DFT results

| crystal | symmetry | system | method | result |
|---|---|---|---|---|
| FeF₂ | I4/mmm, tetragonal | - | PBEsol+DMFT | largest screened d-shell local moment in the paramagnetic phase 3.930 μB; largest instantaneous d-shell magnetic moment 3.939 μB |
| Ca₂Ni₂O₅ | P4/mmm, tetragonal | (110) biaxial strain, ε_∥ = +3.6%, ε_⊥ = 0 | PBEsol+DMFT | largest screened d-shell local moment in the paramagnetic phase 0.589 μB; largest instantaneous d-shell magnetic moment 1.384 μB |
| MnFeNi₄ | Pmmm, orthorhombic | - | PBEsol+DMFT | largest screened d-shell local moment in the paramagnetic phase 2.835 μB; largest instantaneous d-shell magnetic moment 3.189 μB |
| Ni₆Zn₂N | P4/mmm, tetragonal | - | PBEsol+DMFT | largest screened d-shell local moment in the paramagnetic phase 0.221 μB; largest instantaneous d-shell magnetic moment 1.024 μB; effective mass enhancement 1.752 |
| SrNbAsO₂ | P4/mmm, tetragonal | - | PBEsol+DMFT | largest screened d-shell local moment in the paramagnetic phase 0.056 μB; largest instantaneous d-shell magnetic moment 1.492 μB; effective mass enhancement 1.052 |
| RhPt8 | I4/mmm | +1.5% uniaxial strain along [001] | PBEsol+DMFT | largest screened d-shell local moment in the paramagnetic phase 0.322 μB; largest instantaneous d-shell magnetic moment 1.310 μB; effective mass enhancement 1.065 |
| L10 NiFe | - | - | PBEsol+DMFT | largest screened d-shell local moment in the paramagnetic phase 2.070 μB; largest instantaneous d-shell magnetic moment 2.497 μB |
| LaTiP₂ | R3̄m, rhombohedral | - | PBEsol+DMFT | largest screened d-shell local moment in the paramagnetic phase 0.149 μB; largest instantaneous d-shell magnetic moment 1.551 μB; effective mass enhancement 1.134 |
| Nb5Mo4Fe | P4/mmm | - | PBEsol+DMFT | largest screened d-shell local moment in the paramagnetic phase 0.631 μB; largest instantaneous d-shell magnetic moment 1.889 μB; effective mass enhancement 1.286 |
| Co₂CuIn₄ | C2/m, monoclinic | keeping the Co₂CuAl₄ lattice | PBEsol+DMFT | largest screened d-shell local moment in the paramagnetic phase 0.320 μB; largest instantaneous d-shell magnetic moment 1.349 μB; effective mass enhancement 1.530 |
| IrMn₇ | Fm3̄m, cubic | - | PBEsol+DMFT | largest screened d-shell local moment in the paramagnetic phase 0.934 μB; largest instantaneous d-shell magnetic moment 2.282 μB; effective mass enhancement 2.076 |
| Mn2NiGe | P4/mmm | - | PBEsol+DMFT | largest screened d-shell local moment in the paramagnetic phase 2.472 μB; largest instantaneous d-shell magnetic moment 2.938 μB |